Ni3Au3Te8 (R-3m), Bi substituting for Au (6-fold site), 1 in 6 / r2SCAN / density of states within about 0.4 eV of the Fermi energy: 0.582 states/eV per atom
Ti2Pd3 (C2/m) / HSE06 / density of states within about 0.4 eV of the Fermi energy: 0.517 states/eV per atom
LaHg₂Tl (Fm-3m) / LDA / density of states within about 0.4 eV of the Fermi energy: 0.429 states/eV per atom
Mg₄IrRhSn₂ (P-6m2), Co_Rh defect, 1 in 4 / PBEsol / density of states within about 0.4 eV of the Fermi energy: 0.419 states/eV per atom